Computed values

Sr2NbN3 [C2/c] by r²SCAN → electric field gradient V_zz at Nb -5.49 ×10²¹ V/m², EFG asymmetry parameter η at the Nb site 0.51, Nb quadrupolar coupling magnitude 42.5 MHz, frequency of the uppermost Nb NQR line 6.93 MHz